Computed values

Task: estimate the DD-RSH-CAM result for CsS [No. 187].
Answer: calculated bandgap energy 3.67 eV